According to r²SCAN, tetragonal CoHf2N2 in I4/mmm has a magnetic moment per atom of 0.2 μ_B/atom.
According to r²SCAN+DMFT at 600 K with a fixed double counting, paramagnetic, hexagonal La3Ni2In3 in P-62m (double counting: fixed, bands: r2scan, kelvin: 600) has a PM-state E_gap (DMFT) of 0.0 eV, a DMFT mass enhancement of 1.07, a maximum persistent local magnetic moment along one axis in the paramagnetic state (DMFT) of 0.03 Bohr magnetons and a largest unscreened (instantaneous) local moment along one axis within DMFT of 0.97 Bohr magnetons.
According to derived from the RPA on the volume (on r²SCAN's orbitals), rhombohedral BaThN2 in R-3m has a volumetric thorium density ρ_Th (RPA) of 4.87 g/cm^3.
At the r²SCAN level, monoclinic Mn4Al5 in C2/m shows a compression modulus of 99 GPa.